| Compound | Symmetry | Functional | Volume [Å³ per atom] |
|---|---|---|---|
| YAcPuO6 | P-31c | r2SCAN+U | 17 |